{"compound": "triclinic LuMoO₃", "space_group": "P1̄", "method": "DFT-r2SCAN", "E_f [eV per atom]": -2.91}
{"compound": "tetragonal ZnGa(CN₂)N", "space_group": "P4̄2₁m", "method": "r²SCAN+rVV10", "magnetization M [μB per atom]": 0.00}
{"compound": "orthorhombic Ti₂Nb₇S₁₄", "space_group": "Cmcm", "system": "(0 0 1) face", "method": "DFT-r2SCAN", "γ_surf [J m⁻²]": 0.86}
{"compound": "orthorhombic AlGe₃MoN₅", "space_group": "Pca2₁", "method": "DFT-r2SCAN", "magnetization M [μB per atom]": 0.00}
{"compound": "hexagonal MnCoGe₂", "space_group": "P6₃/mmc", "method": "DFT-r2SCAN", "largest atomic magnetic moment [μ_B]": 3.23, "saturation magnetisation μ_0M_s [T]": 0.00, "modulus of the electron spin polarization P(E_F) [%]": 0.00, "lowest energy among non-FM spin configurations, referenced to FM [meV per magnetic atom]": -9}
{"compound": "trigonal BaFeO₂", "space_group": "P3₁21", "method": "r²SCAN+U", "largest atomic magnetic moment [μ_B]": 3.13, "saturation magnetisation μ_0M_s [T]": 0.00, "lowest energy among non-FM spin configurations, referenced to FM [meV per magnetic atom]": -45}
{"compound": "monoclinic Mg₂(SO₄)S", "space_group": "C2/m", "method": "r²SCAN+rVV10", "E_f [eV per atom]": -1.97}
{"compound": "YGaTeO6", "space_group": "Pc", "method": "DFT-r2SCAN", "E_f [eV per atom]": -2.07}
{"compound": "orthorhombic Ni₂Pd₅Cu₄Au", "space_group": "Pmma", "method": "DFT-r2SCAN", "bulk modulus [GPa]": 177}
{"compound": "triclinic BaFeTe₃", "space_group": "P1", "method": "DFT-r2SCAN", "largest atomic magnetic moment [μ_B]": 2.88, "saturation magnetisation μ_0M_s [T]": 0.00, "modulus of the electron spin polarization P(E_F) [%]": 6, "lowest energy among non-FM spin configurations, referenced to FM [meV per magnetic atom]": -43}
{"compound": "Sn2MoTe5", "space_group": "P-3m1", "method": "r²SCAN+rVV10", "remark": "the magnetic order is undecided", "largest atomic magnetic moment [μ_B]": 2.14, "saturation magnetisation μ_0M_s [T]": 0.00, "modulus of the electron spin polarization P(E_F) [%]": 0.00, "lowest energy among non-FM spin configurations, referenced to FM [meV per magnetic atom]": -2}
{"compound": "Cd2BeO3", "space_group": "P63mc", "method": "DFT-r2SCAN", "E_f [eV per atom]": -1.69}
{"compound": "orthorhombic PbInTeI", "space_group": "Pmm2", "method": "r²SCAN+rVV10", "volume per atom [Å3/atom]": 36.9}
{"compound": "monoclinic V₅Te₄", "space_group": "C2/m", "system": "(2 0 1̄) face", "method": "r²SCAN+rVV10", "ionization energy [eV]": 4.22}
{"compound": "tetragonal Hg₃ZnTe₄", "space_group": "I4̄2m", "system": "(1 0 2) face", "method": "r²SCAN+rVV10", "γ_surf [J m⁻²]": 0.30}
{"compound": "NaV(SO4)F2", "space_group": "Pccn", "method": "r²SCAN+U", "largest atomic magnetic moment [μ_B]": 1.50, "saturation magnetisation μ_0M_s [T]": 0.00, "lowest energy among non-FM spin configurations, referenced to FM [meV per magnetic atom]": -2}
{"compound": "defect chalcopyrite ZnAl₂Se₄", "method": "r²SCAN, harmonic", "lowest optical phonon frequency ω_opt(Γ) in r2SCAN (< 0 if imaginary) [cm^-1]": 85, "ω_max(Γ) (r2SCAN, no LO-TO splitting) [cm^-1]": 378, "lowest r2SCAN phonon frequency at zone-boundary points q = G/2 (negative if imaginary) [cm^-1]": 55, "most negative vibrational frequency with the r2SCAN meta-GGA (0 if all frequencies are real) [cm^-1]": 0, "maximum phonon energy ħω_max (r²SCAN) [cm^-1]": 399, "mode-averaged phonon frequency ω_avg from the r2SCAN meta-GGA [cm^-1]": 196}
{"compound": "triclinic TaSe", "space_group": "P1", "method": "r²SCAN+rVV10", "E_f [eV per atom]": -0.73}
{"compound": "SrLaAlO4", "space_group": "I4mm", "method": "DFT-r2SCAN", "density [g/cm³]": 5.94, "decomposition energy ΔE_d (compound minus competing phases) [meV/atom]": -10, "cohesive energy [eV per atom]": 6.40, "lab value": "SrLaAlO4 (tetragonal, I4/mmm): density 5.93 g/cm³"}
{"compound": "rhombohedral Sc₂Co₃Ru", "space_group": "R3̄m", "method": "DFT-r2SCAN", "largest atomic magnetic moment [μ_B]": 1.71, "saturation magnetisation μ_0M_s [T]": 0.60, "modulus of the electron spin polarization P(E_F) [%]": 54}
{"compound": "cubic Y₃O₄", "space_group": "Fd3̄m", "method": "DFT-r2SCAN", "density [g/cm³]": 5.03, "decomposition energy ΔE_d (compound minus competing phases) [meV/atom]": 211, "cohesive energy [eV per atom]": 6.87, "Fermi-level density of states [per eV per atom]": 0.52}
{"compound": "Rb2PaCl6", "space_group": "Fm-3m", "method": "HSEsol", "volume per atom [Å3/atom]": 31.9}
{"compound": "tetragonal MgPdBi₂", "space_group": "I4/mmm", "method": "r²SCAN+rVV10", "E_f [eV per atom]": -0.24}
{"compound": "CaAuAlO4", "space_group": "P21/c", "method": "DFT-r2SCAN", "volume per atom [Å3/atom]": 12.2}